Calculated properties

| Formula | Case | Functional | Remark | Reaction energy (each species adsorbed separately) [eV] |
|---|---|---|---|---|
| reaction Co(tmeda)Cl2* → Co(tmeda)Cl* + Cl* on Co/Si-terminated CoSi(100) | tmeda: tetramethylethylenediamine | RPBE//rev-vdW-DF2 | this method puts whole depositions too far uphill | 0.07 |